{"compound": "PbSbO2I", "space_group": "Cmmm", "method": "vdW-DF-cx", "magnetic moment per atom [Bohr magnetons per atom]": 0.0}
{"compound": "EuNi2Ge2", "space_group": "I4/mmm", "method": "PBE", "magnetic moment per atom [Bohr magnetons per atom]": 0.0}
{"compound": "TaI4Br", "space_group": "C2/m", "method": "r2SCAN+D4", "magnetic moment per atom [Bohr magnetons per atom]": 0.0}
{"compound": "BaGe2", "space_group": "P63mc", "method": "r2SCAN", "magnetic moment per atom [Bohr magnetons per atom]": 0.0}
{"compound": "europium(II) sulfate (EuSO4)", "space_group": "I41/a", "method": "r2SCAN+rVV10", "magnetic moment per atom [Bohr magnetons per atom]": 1.2}
{"compound": "Li3SbS4", "space_group": "P-43n", "method": "r2SCAN", "magnetic moment per atom [Bohr magnetons per atom]": 0.0}
{"compound": "Tc2MnAs", "space_group": "Fm-3m", "method": "r2SCAN", "magnetic moment per atom [Bohr magnetons per atom]": 0.5}
{"compound": "Zn2PI", "space_group": "I-42d", "method": "HSEsol", "magnetic moment per atom [Bohr magnetons per atom]": 0.0}
{"compound": "TiCo3B2", "space_group": "P6/mmm", "method": "PBE", "magnetic moment per atom [Bohr magnetons per atom]": 0.0}
{"compound": "Ca2FeTeCl4", "space_group": "P-3m1", "method": "r2SCAN+U+rVV10", "magnetic moment per atom [Bohr magnetons per atom]": 0.0}
{"compound": "CuMn2F6", "space_group": "C2/m", "method": "r2SCAN+U", "magnetic moment per atom [Bohr magnetons per atom]": 1.0}
{"compound": "Ba2FeVO5", "space_group": "I4mm", "method": "r2SCAN+U", "magnetic moment per atom [Bohr magnetons per atom]": 0.3}